DFT results

the lead bismuth sulfide PbBi2S4 (Pnma) was studied in r2SCAN+rVV10, where its heat of formation equals -0.52 eV per atom.
Within r2SCAN+U, the lithium manganese fluoride LiMn2F7 (C2/c) is found to have a heat of formation of -2.86 eV per atom.
Within r2SCAN, LaY31Ag32 intermetallic (Im-3m) is found to have a heat of formation of -0.32 eV per atom.
Within r2SCAN, the yttrium cobalt zirconium oxide Y17CoZr6O36 (P1) is found to have a heat of formation of -3.63 eV per atom.
Within r2SCAN+rVV10, chalcopyrite cadmium germanium phosphide is found to have a heat of formation of -0.16 eV per atom. In experiments on it, the formation enthalpy is -97.2 kJ/mol.
Within r2SCAN+rVV10, Eu3Tl2 intermetallic (P4/mbm) is found to have a heat of formation of -0.45 eV per atom.
Within r2SCAN+rVV10, As3 Ge1 In1 Zn1 (I-42d) is found to have a heat of formation of -0.24 eV per atom.
Within r2SCAN, Ti11Co4Ga9 (Cmmm) is found to have a heat of formation of -0.50 eV per atom.